First-principles data

Mg6BSi2 (space group #189) by SevenNet-l3i5 (machine-learned potential) → modulus of rigidity (Hill average) 26.40 GPa, isotropic Young's modulus in the Voigt–Reuss–Hill (VRH) scheme 69.23 GPa, elastic constant C11 103.7 GPa, elastic constant C12 46.00 GPa, elastic constant C13 44.67 GPa, elastic constant C33 77.95 GPa
Co2TlS2 (space group I4/mmm) by PET-OMat-S (machine-learned potential) → formation energy -0.36 eV atom⁻¹
NbN (space group Fm-3m) by PET-OMat-S (machine-learned potential) (remark: without LO-TO splitting) → highest-frequency Γ mode without LO–TO splitting 329 cm⁻¹
KBaTi2O6 (space group #123), under biaxial strain of +1.6% in the (001) plane by LDA → theoretical Eg 0.00 eV
L10 PtNi (space group #123), at 8 gigapascals by PBEsol → mean density of states in a window of roughly ±0.2 eV centred on EF 1.833 states/eV per atom
GeSi3O8 (space group #5), under biaxial strain of +1% in the (001) plane by PBEsol → V/N 15.1 Å³/atom
Pb2Ge5Si5 (space group P3m1), -0.8% biaxial strain in the (0001) plane by r2SCAN → unit-cell parameter a 4.055 Å, lattice parameter c 20.19 Å, mass per unit volume 5.302 g/cm³, ⟨dNN⟩ 2.431 Å, shortest center-to-vertex distance in the Si coordination polyhedron 2.387 Å, maximum first-shell bond length around silicon 2.575 Å
Pb2ZrTiO6 (space group #25), under biaxial strain of +0.8% in the (001) plane by PBEsol → unit-cell parameter a 4.044 Å, b lattice parameter 8.004 Å, lattice parameter c 4.216 Å, mass per unit volume 7.903 g/cm³, ⟨dNN⟩ 2.040 Å, shortest center-to-vertex distance in the Pb coordination polyhedron 2.475 Å
MnFePd3Ni3 (space group #115), under biaxial strain of -1.6% in the (100) plane by PBEsol → mean density of states in a window of roughly ±0.2 eV centred on EF 0.683 states/eV per atom, electron spin polarization in an energy window around EF -38.54 %, maximum atom-resolved spin moment 3.653 μB, strain energy per atom 5.143 meV per atom, ⟨σ∥⟩ (tension positive) -4.158 GPa
MgSiSb2 (space group Pna21) by HSE06@PBE → theoretical Eg 1.24 eV
NaCrTeS4 (space group P2/m) by PET-OMat-S (machine-learned potential) → modulus of rigidity (Hill average) 18.60 GPa, isotropic Young's modulus in the Voigt–Reuss–Hill (VRH) scheme 47.04 GPa, Poisson's ratio νH in the Hill approximation 0.265, vL (polycrystal) 4.207 km/s, polycrystalline shear wave velocity 2.381 km/s, Debye temperature from elastic constants 273.6 K
CdFe2O4 (space group #141), under biaxial strain of -1% in the (001) plane by PBEsol → V/N 11.5 Å³/atom
NaCrNbO5 (space group #15) by PBE+U → formation energy -2.46 eV atom⁻¹
wurtzite BP, under biaxial strain of +1% in the (0001) plane by SCAN → CBM effective mass 0.34 m₀ [measured: unstrained BP (zincblende, F-43m): electron mass = 0.67 m_e (300 K)]
AgCuSn (space group #139) by PBE+D3(BJ) (remark: doubtful: it includes the strain energy of another functional's geometry) → formation energy 0.09 eV atom⁻¹
FeCoB2 (space group #31) by PBE → unit-cell parameter a 2.992 Å, b lattice parameter 5.314 Å, lattice parameter c 3.960 Å, mass per unit volume 7.196 g/cm³, ⟨dNN⟩ 1.960 Å